Relaxed structures from a DFT study of Ga on Si's site near the interface of Si3N4 on the polar faces of GaN

They can include metastable forms and reference structures, such as a clean host or a free molecule. Learned potentials proposed many of the starting structures, and made any amorphous part.

A periodic cell (Ga76H21N146Si49, charge -1), relaxed in HSE06:
292
Lattice="11.4786 0 0 -0.4415 11.4701 0 -0.2932 -0.2245 23.9293" pbc="T T T"
H 7.205 10.313 0.037
N 10.164 1.239 0.454
N 0.034 6.635 0.545
N 9.185 4.408 0.688
N 6.994 1.97 0.822
N 3.838 2.723 0.839
N 0.764 3.572 0.837
N 6.133 4.987 0.761
N 2.166 8.864 0.834
N 10.537 9.641 0.788
N 4.296 11.099 0.794
N 1.684 0.439 0.864
N 3.057 5.784 0.886
N 8.305 7.363 0.929
N 5.264 8.086 0.899
N 7.412 10.41 1.02
Ga 8.741 2.504 1.251
Ga 10.135 7.844 1.346
Ga 9.228 10.978 1.313
Ga 0.402 1.688 1.361
Ga 5.69 3.181 1.404
Ga 10.953 4.881 1.412
Ga 4.757 6.267 1.41
Ga 1.781 7.037 1.365
Ga 0.839 10.188 1.389
Ga 6.523 0.278 1.455
Ga 3.373 0.912 1.454
Ga 2.582 4.089 1.462
Ga 7.847 5.566 1.452
Ga 3.915 9.345 1.495
Ga 6.999 8.619 1.561
N 0.353 1.746 3.338
N 8.797 2.508 3.27
N 10.968 4.836 3.334
N 10.106 7.85 3.31
N 9.218 10.941 3.295
N 6.53 0.2 3.406
N 3.473 0.953 3.406
N 5.652 3.265 3.366
N 2.569 4.005 3.405
N 7.876 5.553 3.374
N 4.817 6.321 3.381
N 1.691 7.095 3.351
N 3.908 9.367 3.413
N 0.813 10.126 3.362
N 7.002 8.616 3.464
Ga 1.68 0.455 3.982
Ga 10.09 1.239 3.989
Ga 7.011 2.001 3.953
Ga 3.9 2.738 4.024
Ga 0.802 3.513 3.994
Ga 9.211 4.271 3.975
Ga 6.103 5.033 4.015
Ga 3.025 5.81 3.973
Ga -0.052 6.604 4.012
Ga 8.351 7.337 4.013
Ga 2.12 8.865 4.02
Ga 10.528 9.65 3.973
Ga 7.455 10.431 4.005
Ga 5.228 8.086 4.055
Ga 4.341 11.161 4.056
N 7.007 1.987 5.924
N 0.809 3.51 5.946
N 9.215 4.275 5.925
N 3.022 5.806 5.938
N 10.526 9.648 5.93
N 1.686 0.457 5.955
N 10.092 1.222 5.95
N 3.901 2.743 5.971
N 6.115 5.033 5.954
N -0.066 6.583 5.955
N 8.343 7.345 5.951
N 5.226 8.097 5.986
N 2.129 8.876 5.965
N 7.453 10.415 5.955
N 4.342 11.16 5.996
Ga 6.559 0.209 6.597
Ga 3.444 0.966 6.618
Ga 0.378 1.731 6.618
Ga 8.762 2.492 6.578
Ga 5.672 3.243 6.584
Ga 2.577 4.024 6.592
Ga 10.98 4.788 6.582
Ga 7.885 5.553 6.556
Ga 4.783 6.3 6.593
Ga 1.713 7.085 6.586
Ga 10.103 7.878 6.596
Ga 7.003 8.626 6.573
Ga 3.893 9.371 6.609
Ga 0.806 10.151 6.616
Ga 9.213 10.91 6.609
N 8.759 2.493 8.525
N 5.665 3.233 8.529
N 2.578 4.016 8.546
N 10.995 4.787 8.528
N 7.883 5.562 8.487
N 4.788 6.287 8.535
N 1.72 7.087 8.523
N 10.111 7.902 8.541
N 6.995 8.626 8.512
N 3.89 9.355 8.543
N 6.547 0.192 8.555
N 3.444 0.964 8.569
N 0.387 1.725 8.585
N 0.813 10.144 8.581
N 9.211 10.905 8.565
Ga 9.209 4.297 9.116
Ga 6.129 5.013 9.143
Ga -0.051 6.596 9.127
Ga 8.334 7.352 9.112
Ga 5.234 8.081 9.138
Ga 10.085 1.223 9.19
Ga 6.993 1.98 9.18
Ga 3.897 2.748 9.211
Ga 0.835 3.511 9.234
Ga 3.013 5.796 9.191
Ga 2.132 8.858 9.218
Ga 7.44 10.394 9.193
Ga 4.316 11.138 9.174
Ga 1.704 0.437 9.275
Ga 10.544 9.678 9.284
N 9.21 4.33 11.031
N -0.049 6.624 11.038
N 8.347 7.371 11.017
N 10.062 1.233 11.125
N 6.995 1.966 11.138
N 6.146 4.975 11.083
N 3.005 5.795 11.13
N 5.245 8.042 11.067
N 4.275 11.087 11.104
N 1.709 0.417 11.243
N 3.896 2.752 11.161
N 0.833 3.521 11.223
N 2.142 8.831 11.169
N 7.421 10.389 11.159
N 10.548 9.738 11.308
Ga 10.968 4.861 11.644
Ga 6.47 0.165 11.709
Ga 8.777 2.56 11.687
Ga 7.878 5.612 11.694
Ga 4.801 6.24 11.687
Ga 10.099 7.882 11.714
Ga 7 8.571 11.714
Ga 0.353 1.705 11.838
Ga 5.666 3.216 11.769
Ga 1.68 7.048 11.81
Ga 3.929 9.274 11.754
Ga 3.479 0.955 11.856
Ga 2.607 4.048 11.923
Ga 9.118 10.996 11.872
Ga 0.923 10.098 12.01
H 3.663 1.103 13.433
H 0.224 1.516 13.381
N 6.094 0.074 13.532
N 8.976 2.937 13.531
N 10.822 5.177 13.574
N 8.103 5.737 13.586
N 5.012 6.07 13.563
N 10.021 7.778 13.591
N 6.991 8.226 13.583
N 1.414 7.121 13.726
N 4.045 8.671 13.719
N 2.944 4.268 13.8
N 9.005 0.006 13.937
N 5.565 3.136 13.856
H 0.003 4.511 13.999
N 1.544 9.81 13.961
H 6.533 3.392 14.081
Si 9.176 4.556 14.058
Si 8.426 7.371 14.137
H 4.274 9.586 14.133
Si 5.485 7.576 14.186
Si -0.2 6.815 14.259
Si 4.55 4.643 14.353
H 0.465 2.648 14.481
Si 2.376 8.336 14.482
H 9.287 10.971 14.494
Si 5.604 1.365 14.596
Si 6.927 11.211 14.624
Si 8.839 1.724 14.711
N 0.562 3.397 15.167
N 7.257 1.423 15.28
Si 2.184 3.905 15.279
Si 0.887 10.597 15.262
N 1.511 0.805 15.514
N 9.222 4.328 15.727
N 10.664 10.646 15.684
N 3.364 2.734 15.85
N 8.583 7.704 15.805
N 4.643 0.482 15.904
N 10.101 1.842 15.909
N 5.585 7.545 15.856
N 6.5 10.224 15.878
N -0.325 6.758 16.015
N 4.714 4.802 16.088
Si 10.621 3.464 16.177
N 2.763 8.05 16.176
Si -0.108 0.801 16.289
Si 3.014 1.175 16.282
H 9.032 5.124 16.318
N 1.979 5.236 16.418
Ga 7.077 8.528 16.442
Si 9.847 7.534 16.883
Si 4.357 7.922 16.873
N 1.282 10.046 16.907
Si 5.266 10.855 16.898
Si 4.538 3.317 16.985
H 6.415 2.027 17.073
Si 3.476 5.382 17.213
Si 0.525 5.736 17.163
Si -0.373 10.191 17.302
N 4.234 9.573 17.517
N 11.079 4.204 17.622
Si 2.507 9.169 17.594
N 5.691 2.335 17.728
N 2.587 1.356 17.932
H 6.82 6.065 17.876
N 10.312 8.894 17.936
N -0.158 0.31 18.009
N 9.427 6.418 18.111
N 4.055 6.702 18.11
N 6.85 0.099 18.194
N 3.52 3.99 18.213
H 2.037 0.616 18.34
N 7.146 8.747 18.285
N 0.62 6.733 18.6
H 8.744 2.144 18.691
Si 7.946 6.015 18.821
Si 2.681 2.726 18.946
Si 7.363 10.337 18.919
N 9.652 2.21 19.138
Si 10.065 3.895 19.057
Si 5.92 1.256 19.158
N 8.362 4.434 19.349
N 2.114 8.846 19.34
Si 10.361 0.68 19.43
Si 10.583 6.511 19.389
N 8.983 10.671 19.526
Si 10.104 9.289 19.631
Si 4.284 6.289 19.827
Si 6.523 8.13 19.775
Si 1.618 7.264 19.939
N 4.983 -0.069 19.978
N 1.305 3.03 19.973
N 3.804 2.294 20.146
N 10.94 4.974 20.091
N 5.431 4.904 20.189
N 2.574 5.858 20.286
N 7.503 6.838 20.305
N 9.906 7.771 20.334
N 4.903 7.922 20.308
N 6.399 2.481 20.365
Si 7.111 4.052 20.436
N 6.627 9.773 20.382
N 2.142 0.317 20.515
Si 1.136 4.659 20.616
N -0.023 9.886 20.585
Si 1.721 10.06 20.579
Si 3.775 0.73 20.812
Si 4.9 3.362 20.756
Si 4.794 9.74 20.829
Si 1.137 1.602 21.056
H -0.384 10.693 21.103
N 10.996 0.938 21.15
Si 8.703 7.372 21.486
H 0.156 8.219 21.5
N 0.705 7.362 21.558
N 3.14 9.887 21.686
Si 7.268 10.093 21.955
N 8.376 0.282 22.18
N 7.369 4.295 22.181
N 0.784 4.83 22.33
N 4.525 3.631 22.42
N 9.555 6.024 22.377
N 8.214 8.741 22.353
H 7.574 0.83 22.506
N 4.071 0.937 22.49
Si 9.815 1.259 22.508
N 1.678 2.303 22.544
N 10.126 3.034 22.534
N 5.528 10.142 22.452
H 5.497 6.119 22.567
Si -0.16 6.233 22.643
Si 8.974 4.396 22.839
Si 5.793 4.72 22.934
Si 3.429 2.409 23.044
Si 0.383 3.353 23.043
Si 4.046 10.828 22.97
H 1.931 8.641 23.744
H 10.166 9.397 23.698
H 5.013 7.923 23.811
H 7.962 7.308 23.85

A periodic cell (Ga76H21N146Si49, net moment 1 μB), relaxed in HSE06:
292
Lattice="11.4786 0 0 -0.4415 11.4701 0 -0.2932 -0.2245 23.9293" pbc="T T T"
H 7.204 10.311 0.043
N 10.166 1.237 0.456
N 0.037 6.633 0.546
N 9.187 4.406 0.689
N 6.996 1.968 0.82
N 3.842 2.721 0.84
N 0.767 3.57 0.839
N 6.133 4.983 0.759
N 2.169 8.863 0.838
N 10.539 9.64 0.791
N 4.297 11.1 0.796
N 1.687 0.439 0.863
N 3.059 5.782 0.885
N 8.307 7.361 0.932
N 5.267 8.085 0.902
N 7.414 10.408 1.024
Ga 8.742 2.503 1.257
Ga 9.231 10.976 1.319
Ga 0.405 1.686 1.366
Ga 5.694 3.178 1.409
Ga 10.955 4.879 1.416
Ga 4.758 6.266 1.413
Ga 1.785 7.036 1.369
Ga 10.137 7.843 1.35
Ga 0.842 10.188 1.393
Ga 6.526 0.278 1.462
Ga 3.373 0.911 1.462
Ga 2.585 4.089 1.466
Ga 7.847 5.564 1.454
Ga 3.918 9.343 1.499
Ga 7.001 8.617 1.567
N 0.356 1.746 3.341
N 8.799 2.507 3.273
N 10.97 4.835 3.337
N 10.109 7.849 3.313
N 9.221 10.941 3.3
N 6.533 0.199 3.411
N 3.475 0.953 3.411
N 5.655 3.265 3.37
N 2.572 4.004 3.408
N 7.877 5.552 3.376
N 4.819 6.32 3.384
N 1.694 7.094 3.354
N 3.911 9.367 3.417
N 0.816 10.126 3.366
N 7.005 8.615 3.469
Ga 1.682 0.455 3.985
Ga 10.093 1.239 3.992
Ga 7.014 2.001 3.957
Ga 3.903 2.739 4.028
Ga 0.805 3.513 3.996
Ga 9.214 4.27 3.978
Ga 6.105 5.033 4.017
Ga 3.027 5.81 3.976
Ga -0.05 6.604 4.013
Ga 8.354 7.336 4.014
Ga 2.123 8.865 4.022
Ga 10.531 9.649 3.975
Ga 7.457 10.43 4.007
Ga 5.231 8.085 4.057
Ga 4.343 11.161 4.059
N 7.009 1.988 5.929
N 9.218 4.275 5.928
N 3.025 5.806 5.942
N 10.53 9.649 5.934
N 1.689 0.459 5.959
N 10.096 1.224 5.955
N 3.904 2.744 5.977
N 0.812 3.51 5.951
N 6.118 5.034 5.959
N -0.064 6.583 5.958
N 8.346 7.344 5.954
N 5.228 8.096 5.989
N 2.131 8.877 5.969
N 7.456 10.415 5.959
N 4.343 11.161 6.002
Ga 6.562 0.209 6.594
Ga 3.446 0.967 6.618
Ga 0.382 1.732 6.62
Ga 8.765 2.493 6.579
Ga 5.676 3.244 6.585
Ga 2.579 4.025 6.593
Ga 10.982 4.788 6.583
Ga 7.888 5.553 6.556
Ga 4.786 6.3 6.593
Ga 1.715 7.085 6.585
Ga 10.106 7.878 6.594
Ga 7.006 8.624 6.57
Ga 3.896 9.37 6.608
Ga 0.81 10.153 6.615
Ga 9.218 10.912 6.606
N 8.761 2.494 8.531
N 5.669 3.234 8.536
N 10.997 4.787 8.532
N 7.886 5.563 8.492
N 4.792 6.288 8.539
N 1.721 7.087 8.525
N 10.114 7.903 8.542
N 6.999 8.625 8.512
N 3.894 9.354 8.547
N 6.549 0.192 8.557
N 3.446 0.968 8.575
N 0.392 1.726 8.594
N 2.581 4.018 8.551
N 0.819 10.151 8.587
N 9.216 10.908 8.566
Ga 9.211 4.297 9.116
Ga 6.133 5.015 9.142
Ga -0.049 6.596 9.124
Ga 8.338 7.353 9.109
Ga 5.239 8.081 9.134
Ga 10.089 1.227 9.186
Ga 6.996 1.978 9.178
Ga 3.9 2.752 9.208
Ga 0.838 3.514 9.233
Ga 3.016 5.8 9.189
Ga 2.132 8.858 9.212
Ga 7.446 10.393 9.178
Ga 4.318 11.139 9.162
Ga 1.709 0.442 9.281
Ga 10.549 9.677 9.273
N 9.207 4.329 11.037
N -0.049 6.623 11.039
N 8.351 7.374 11.02
N 10.067 1.24 11.128
N 6.994 1.956 11.147
N 6.149 4.978 11.087
N 3.01 5.8 11.132
N 5.251 8.045 11.07
N 7.43 10.389 11.15
N 4.274 11.087 11.1
N 3.901 2.757 11.168
N 0.836 3.526 11.228
N 2.139 8.832 11.166
N 1.726 0.428 11.274
N 10.557 9.74 11.303
Ga 10.966 4.863 11.642
Ga 6.475 0.151 11.684
Ga 8.776 2.559 11.688
Ga 7.881 5.615 11.69
Ga 4.805 6.242 11.685
Ga 10.105 7.885 11.709
Ga 7.008 8.577 11.703
Ga 3.924 9.271 11.734
Ga 3.503 0.966 11.835
Ga 0.354 1.716 11.844
Ga 5.675 3.22 11.766
Ga 1.679 7.048 11.804
Ga 9.132 10.994 11.841
Ga 2.607 4.057 11.919
Ga 0.925 10.098 12.007
H 0.202 1.532 13.386
N 6.068 -0.01 13.519
H 3.855 1.159 13.456
N 8.935 2.944 13.54
N 10.807 5.176 13.574
N 8.092 5.758 13.59
N 5.023 6.086 13.573
N 10.026 7.788 13.59
N 6.996 8.275 13.596
N 1.41 7.117 13.722
N 4.029 8.675 13.708
N 2.954 4.272 13.798
N 9.006 0.001 13.932
N 5.569 3.126 13.852
H -0.013 4.509 13.998
N 1.537 9.812 13.962
H 6.539 3.352 14.09
Si 9.157 4.566 14.062
Si 8.432 7.388 14.131
H 4.241 9.601 14.103
Si 5.478 7.608 14.159
Si 4.561 4.645 14.346
Si -0.203 6.812 14.255
Si 5.498 1.316 14.533
H 0.459 2.655 14.473
Si 2.362 8.335 14.476
H 9.292 10.963 14.486
Si 6.927 11.218 14.562
Si 8.827 1.721 14.709
N 7.222 1.369 15.246
N 0.561 3.399 15.166
Si 2.185 3.908 15.272
Si 0.866 10.596 15.257
N 1.489 0.807 15.502
N 9.212 4.335 15.731
N 10.642 10.65 15.68
N 3.369 2.726 15.837
N 5.574 7.662 15.842
N 8.601 7.711 15.803
N 4.596 0.441 15.892
N 10.084 1.848 15.904
N 6.487 10.232 15.904
N -0.318 6.754 16.013
N 4.726 4.808 16.081
Si 10.614 3.47 16.173
N 2.75 8.052 16.176
Si -0.126 0.806 16.285
Si 2.981 1.176 16.279
H 9.034 5.131 16.326
N 1.985 5.234 16.416
Ga 7.113 8.475 16.499
Si 9.866 7.53 16.887
Si 4.327 7.935 16.889
N 1.26 10.047 16.901
Si 5.172 10.865 16.941
H 6.412 2 17.043
Si 4.544 3.314 16.968
Si 3.481 5.376 17.211
Si 0.53 5.731 17.164
Si -0.394 10.199 17.301
N 4.194 9.57 17.542
N 11.082 4.202 17.619
Si 2.462 9.158 17.602
N 5.688 2.307 17.696
N 2.564 1.357 17.924
H 6.829 6.07 17.878
N 10.303 8.897 17.937
N -0.17 0.317 18.004
N 9.431 6.418 18.11
N 4.069 6.698 18.102
N 6.813 0.058 18.168
N 3.533 3.982 18.202
H 2.003 0.627 18.334
N 7.141 8.742 18.306
N 0.622 6.735 18.595
H 8.71 2.163 18.773
Si 7.953 6.014 18.827
Si 2.692 2.721 18.943
Si 7.357 10.329 18.935
N 9.653 2.216 19.139
Si 10.069 3.896 19.055
Si 5.89 1.271 19.155
N 8.368 4.434 19.348
N 2.099 8.843 19.342
Si 10.358 0.685 19.435
Si 10.588 6.508 19.392
N 8.975 10.676 19.519
Si 10.101 9.289 19.636
Si 4.288 6.282 19.832
Si 6.523 8.12 19.801
Si 1.614 7.259 19.945
N 4.989 -0.083 19.969
N 1.335 3.03 19.982
N 3.857 2.263 20.096
N 10.951 4.97 20.087
N 5.435 4.899 20.179
N 6.417 2.48 20.349
N 2.578 5.856 20.279
N 7.507 6.831 20.311
N 9.906 7.768 20.333
N 4.9 7.915 20.312
Si 7.121 4.054 20.439
N 6.625 9.769 20.391
N 2.144 0.318 20.508
Si 1.145 4.656 20.622
N -0.029 9.89 20.585
Si 1.714 10.061 20.581
Si 3.78 0.715 20.81
Si 4.911 3.355 20.751
Si 4.792 9.733 20.839
N 10.998 0.937 21.149
Si 1.139 1.599 21.06
H -0.39 10.698 21.105
Si 8.711 7.367 21.495
H 0.157 8.215 21.501
N 0.706 7.357 21.556
N 3.139 9.894 21.681
Si 7.269 10.093 21.966
N 8.376 0.281 22.181
N 7.371 4.292 22.181
N 0.789 4.827 22.331
N 8.215 8.739 22.349
N 4.523 3.624 22.407
N 9.561 6.019 22.375
H 7.577 0.828 22.518
N 4.075 0.937 22.483
Si 9.816 1.258 22.518
N 1.682 2.299 22.545
N 10.13 3.031 22.535
N 5.524 10.14 22.454
H 5.493 6.112 22.561
Si -0.155 6.229 22.651
Si 8.977 4.392 22.844
Si 5.792 4.715 22.936
Si 3.431 2.405 23.049
Si 0.386 3.351 23.047
Si 4.047 10.831 22.978
H 1.933 8.639 23.748
H 10.172 9.398 23.702
H 5.015 7.921 23.814
H 7.962 7.304 23.853

A periodic cell (Ga75H21N146Si50), relaxed in r2SCAN:
292
Lattice="11.4786 0 0 -0.4415 11.4701 0 -0.2932 -0.2245 23.9293" pbc="T T T"
N 10.172 1.176 0.429
N 0.056 6.576 0.55
N 7.013 1.928 0.739
N 9.204 4.359 0.695
N 4.306 11.094 0.681
N 1.693 0.381 0.792
N 3.873 2.627 0.774
N 0.791 3.501 0.815
N 6.139 4.944 0.804
N 3.081 5.736 0.83
N 2.18 8.818 0.809
N 10.55 9.587 0.769
N 8.316 7.315 0.915
N 5.279 8.046 0.89
N 7.441 10.363 0.986
Ga 8.749 2.457 1.265
Ga 9.252 10.925 1.333
Ga 6.561 0.242 1.433
Ga 3.365 0.857 1.45
Ga 0.418 1.623 1.366
Ga 5.712 3.115 1.415
Ga 2.619 4.038 1.435
Ga 10.982 4.818 1.427
Ga 4.753 6.236 1.45
Ga 1.81 6.986 1.376
Ga 10.15 7.796 1.357
Ga 3.932 9.328 1.448
Ga 0.85 10.141 1.389
Ga 7.869 5.524 1.484
Ga 7.014 8.581 1.563
N 0.364 1.71 3.322
N 8.8 2.479 3.256
N 10.982 4.803 3.331
N 1.705 7.064 3.338
N 10.113 7.822 3.302
N 0.821 10.1 3.345
N 9.229 10.915 3.29
N 6.54 0.176 3.368
N 3.478 0.922 3.378
N 5.663 3.231 3.352
N 2.588 3.971 3.37
N 7.886 5.527 3.386
N 4.819 6.298 3.39
N 3.919 9.357 3.363
N 7.011 8.594 3.453
Ga 1.69 0.425 4.002
Ga 10.097 1.215 4.001
Ga 7.018 1.972 3.976
Ga 3.91 2.708 4.032
Ga 0.821 3.482 3.995
Ga 9.222 4.242 3.995
Ga 6.108 5.005 4.031
Ga 3.028 5.777 3.994
Ga -0.043 6.579 4.019
Ga 8.358 7.318 4.03
Ga 2.137 8.843 4.013
Ga 10.538 9.624 3.985
Ga 7.461 10.409 4.015
Ga 5.232 8.077 4.056
Ga 4.352 11.14 4.053
N 1.691 0.452 5.95
N 10.087 1.22 5.948
N 7.005 1.982 5.923
N 0.813 3.506 5.934
N 9.216 4.264 5.93
N 3.019 5.796 5.936
N 2.136 8.871 5.948
N 10.525 9.644 5.927
N 3.905 2.735 5.964
N 6.113 5.027 5.957
N -0.068 6.578 5.951
N 8.341 7.345 5.953
N 5.225 8.105 5.976
N 7.45 10.417 5.951
N 4.346 11.159 5.979
Ga 6.555 0.21 6.623
Ga 3.451 0.962 6.642
Ga 0.378 1.73 6.625
Ga 8.753 2.486 6.61
Ga 5.672 3.236 6.617
Ga 2.58 4.013 6.611
Ga 10.982 4.782 6.597
Ga 7.886 5.552 6.569
Ga 4.781 6.308 6.596
Ga 1.712 7.084 6.595
Ga 10.102 7.875 6.611
Ga 7.001 8.63 6.589
Ga 3.893 9.381 6.627
Ga 0.81 10.145 6.622
Ga 9.211 10.909 6.624
N 5.664 3.249 8.549
N 2.573 4.026 8.547
N 10.981 4.801 8.537
N 7.881 5.589 8.49
N 4.776 6.327 8.522
N 1.706 7.102 8.524
N 10.099 7.917 8.548
N 6.992 8.655 8.522
N 6.537 0.216 8.564
N 3.444 0.977 8.573
N 0.375 1.745 8.572
N 8.733 2.505 8.552
N 3.881 9.39 8.553
N 0.807 10.153 8.57
N 9.201 10.923 8.573
Ga 9.19 4.31 9.133
Ga 6.112 5.049 9.14
Ga -0.063 6.614 9.14
Ga 8.323 7.378 9.133
Ga 5.225 8.121 9.149
Ga 10.08 1.247 9.203
Ga 0.83 3.522 9.241
Ga 3.009 5.811 9.19
Ga 2.125 8.877 9.223
Ga 7.423 10.431 9.22
Ga 4.314 11.175 9.248
Ga 1.701 0.457 9.287
Ga 6.963 1.984 9.258
Ga 3.892 2.752 9.27
Ga 10.541 9.698 9.288
N 6.127 5.082 11.046
N 10.039 1.279 11.132
N 9.173 4.357 11.054
N 3 5.84 11.118
N -0.076 6.655 11.057
N 8.333 7.42 11.051
N 5.246 8.127 11.078
N 1.655 0.443 11.209
N 6.946 1.968 11.238
N 3.888 2.793 11.182
N 0.811 3.551 11.224
N 2.126 8.857 11.178
N 7.416 10.445 11.183
N 4.291 11.131 11.163
N 10.534 9.754 11.311
Ga 10.946 4.878 11.631
Ga 8.732 2.576 11.71
Ga 7.84 5.652 11.68
Ga 4.791 6.339 11.673
Ga 10.085 7.923 11.739
Ga 6.998 8.647 11.721
Ga 3.907 9.355 11.746
Ga 0.35 1.722 11.835
Ga 5.629 3.314 11.825
Ga 1.674 7.066 11.799
Ga 6.431 0.15 11.875
Ga 2.614 4.062 11.892
Ga 9.124 11.031 11.851
Ga 0.916 10.159 11.975
Ga 3.408 0.992 12.213
H 0.159 1.54 13.376
N 8.931 2.955 13.564
N 10.77 5.209 13.569
N 8.055 5.795 13.607
N 4.861 6.426 13.574
N 5.679 3.774 13.66
N 1.393 7.128 13.73
N 9.988 7.829 13.65
N 7.021 8.405 13.662
H 6.591 4.185 13.842
N 2.916 4.415 13.758
N 3.985 8.862 13.763
N 5.742 11.082 13.77
N 9.081 0.008 13.918
H -0.04 4.534 13.972
N 1.464 9.792 13.984
Si 9.124 4.584 14.059
Si 8.389 7.414 14.14
H 4.116 9.828 14.089
H 4.832 1.913 14.193
Si 4.535 4.898 14.215
Si -0.221 6.83 14.242
Si 5.44 7.858 14.183
H 0.429 2.652 14.405
H 9.43 11.033 14.43
Si 2.35 8.359 14.452
Si 8.786 1.706 14.696
Si 5.579 0.876 14.82
Si 7.136 11.043 14.759
N 0.543 3.387 15.116
Si 2.167 3.928 15.182
N 7.267 1.247 15.346
Si 0.838 10.579 15.274
N 1.45 0.784 15.558
N 9.206 4.348 15.731
N 10.609 10.628 15.701
N 3.34 2.746 15.782
N 10.053 1.831 15.908
N 8.462 7.706 15.878
N 5.643 7.88 15.918
N 4.638 4.986 15.979
N -0.373 6.75 16.012
Si 10.597 3.439 16.123
N 4.517 0.303 16.199
N 2.787 8.037 16.171
Si -0.172 0.791 16.281
Si 2.952 1.205 16.269
H 9.065 5.14 16.338
N 7.161 10.219 16.311
N 1.916 5.226 16.387
Si 7.111 8.49 16.523
Si 4.563 3.451 16.737
H 6.573 2.165 16.899
Si 9.826 7.52 16.881
N 1.211 9.986 16.938
Si 4.335 7.967 16.953
Si 3.419 5.441 17.129
Si 0.476 5.684 17.137
Si -0.439 10.175 17.301
N 5.837 2.589 17.496
N 6.536 10.922 17.508
N 11.057 4.119 17.609
Si 2.36 9.025 17.616
Si 4.753 10.972 17.609
H 6.81 5.918 17.829
N 4.068 9.44 17.833
N 2.488 1.427 17.906
N 10.263 8.868 17.948
N -0.207 0.288 18.032
N 3.579 4.033 18.105
N 9.427 6.369 18.078
N 4.04 6.689 18.114
N 7.153 8.452 18.248
H 1.797 0.775 18.251
N 0.595 6.667 18.586
Si 7.96 5.933 18.745
Si 2.687 2.811 18.834
Si 7.372 10.113 18.806
Si 10.04 3.804 19.025
Si 5.607 1.944 19.05
N 5.106 0.288 19.207
N 9.577 2.138 19.18
Si 10.307 0.612 19.43
N 8.372 4.4 19.363
Si 10.57 6.413 19.366
N 2.002 8.731 19.358
H 8.626 2.161 19.537
N 8.914 10.564 19.536
Si 10.115 9.215 19.651
Si 4.204 6.158 19.786
Si 6.511 7.943 19.769
N 3.994 2.347 19.921
N 1.407 2.991 19.982
Si 1.555 7.174 19.964
N 10.934 4.882 20.07
N 5.4 4.935 20.194
N 2.533 5.77 20.273
N 7.523 6.696 20.295
N 9.928 7.685 20.318
N 6.484 9.682 20.265
N 2.243 0.273 20.387
N 6.432 2.63 20.374
N 4.912 7.683 20.394
Si 3.922 0.661 20.503
Si 7.112 4.221 20.491
Si 1.702 10.019 20.487
Si 1.117 4.586 20.62
N -0.027 9.853 20.611
Si 4.903 3.445 20.832
Si 1.181 1.525 21.001
N 11.03 0.857 21.132
Si 4.818 9.254 21.051
H -0.392 10.665 21.131
Si 8.738 7.278 21.471
N 3.264 9.911 21.485
N 0.724 7.301 21.6
H 0.185 8.165 21.561
Si 7.297 10.057 21.841
N 8.37 0.238 22.117
N 4.236 0.928 22.215
N 7.356 4.339 22.229
N 8.199 8.691 22.218
N 0.791 4.752 22.324
N 4.487 3.638 22.443
N 9.579 5.963 22.376
N 5.575 10.004 22.447
Si 9.834 1.199 22.518
N 1.722 2.203 22.498
N 10.13 2.97 22.511
H 7.599 0.754 22.564
H 5.455 6.096 22.604
Si -0.135 6.165 22.685
Si 8.985 4.346 22.867
Si 4.139 10.864 22.881
Si 3.464 2.317 22.99
Si 0.408 3.267 23.033
Si 5.783 4.718 23.013
H 1.902 8.569 23.717
H 10.201 9.361 23.678
H 7.962 7.213 23.834
H 5.043 7.834 23.802
H 7.016 10.017 23.924
